the formation of 2 H* from surface-bound H<sub>2</sub> on the (321) facet of Mo with (CH<sub>3</sub>)<sub>3</sub>CN already adsorbed at an areal density of 3.0 nm⁻² (surface cell area 1.67 nm²) was studied in rev-vdW-DF2 (remark: the layer has a lower arrangement that the search missed; the layer rearranges into a higher form than its reference, and a lower one may exist; the search may have missed a lower arrangement of the layer), where its transition-state H–H bond length for the bond being broken equals 1.05 Å, its magnitude of the imaginary frequency at the transition state in the rigid-slab approximation equals 620 cm⁻¹ and its total net Bader charge of the adsorbed species in the TS geometry equals -0.35 e.

H<sub>2</sub>* → 2 H* on aluminum/iridium-terminated IrAl(110) precovered with 8.8 chlorine atoms per square nanometre (surface cell area 1.02 nm²) was studied in rev-vdW-DF2 (remark: the barrier may be too low, as DFT didn't follow the whole path), where its transition-state H–H bond length for the bond being broken equals 1.48 Å, its magnitude of the imaginary frequency at the transition state in the rigid-slab approximation equals 467 cm⁻¹, its total net Bader charge of the adsorbed species in the TS geometry equals -0.61 e and its zero-point energy correction to the forward activation energy equals 0.03 eV.